DFT-PBEsol gives As₂Ga₂AlSb₅ in R3m a formation energy of 0.13 eV atom⁻¹.
MS-PBEl gives IrTa₂ in I4/mcm (remark: doubtful: it includes the strain energy of another functional's geometry) a formation energy of -0.44 eV atom⁻¹.
DFT-PBEsol gives TiMoRu in P4/nmm a formation energy of -0.25 eV atom⁻¹.
DFT-HSE06 predicts that BiVTi₂ in P4/mmm has a formation energy of -0.10 eV atom⁻¹.
DFT-r2SCAN gives ordered Hf₀.₅Ti₀.₅Ni₂ in F4̄3m a formation energy of -0.41 eV atom⁻¹.
optPBE-vdW predicts that RuY in P6₃/mmc has a formation energy of -0.31 eV atom⁻¹.
DFT-r2SCAN gives IrMo in P4/mmm a formation energy of -0.31 eV atom⁻¹.
PET-OMAD-S (machine-learned potential) predicts that BaS₂ in I4/mcm has a formation energy of -1.44 eV atom⁻¹.
DFT-PBEsol gives W₂Ta₃N₅ in P6̄m2 a formation energy of -0.89 eV atom⁻¹.
PET-MAD-S 1.6+D3(BJ) (machine-learned potential) predicts that Zn₇S₂Se₃Te₂ in R3m has a formation energy of -0.79 eV atom⁻¹.
optB88-vdW gives Sn₃TiS₃Se₅ in P3m1 a formation energy of -0.58 eV atom⁻¹.
r2SCAN+rVV10 predicts that Mg2CoSn in P63/mmc has a formation energy of -0.04 eV atom⁻¹.
RPA@r2SCAN gives Rh₃Ir in P6̄m2 a formation energy of 0.03 eV atom⁻¹.
rSCAN predicts that Pb₄O₂SBr₂ in C2/m (remark: doubtful: it includes the strain energy of another functional's geometry) has a formation energy of -1.18 eV atom⁻¹.
PET-OMat-S (machine-learned potential) gives GaTa₄SiN₂ in P6̄m2 a formation energy of -0.63 eV atom⁻¹.
PET-OMAD-S (machine-learned potential) predicts that PdTa in P4/nmm has a formation energy of -0.37 eV atom⁻¹.
BEEF-vdW gives NbGe2 in I4/mmm a formation energy of -0.23 eV atom⁻¹. Measurements on NbGe2 (P6222) find a formation enthalpy of -0.301 eV/atom (298 K).
DFT-PBEsol predicts that AgIrHfSc in F4̄3m has a formation energy of -0.55 eV atom⁻¹.
mBEEF predicts that tetragonal scheelite NbLuO₄ (remark: doubtful: it includes the strain energy of another functional's geometry) has a formation energy of -3.44 eV atom⁻¹.
r2SCAN+rVV10 gives Fe₆BSi₂ in P6̄2m a formation energy of -0.28 eV atom⁻¹.
DFT-HSE06 predicts that Rb3Sc2AlSb3H3 in R3 has a formation energy of -0.51 eV atom⁻¹.
MS0 predicts that InHg₂AgTe₄ in I4̄2m has a formation energy of -0.28 eV atom⁻¹.
DFT-PBEsol predicts that PbAuZr in P6̄m2 has a formation energy of -0.20 eV atom⁻¹.
DFT (LDA) predicts that Pb₃SnS₃Se in R3m has a formation energy of -0.55 eV atom⁻¹.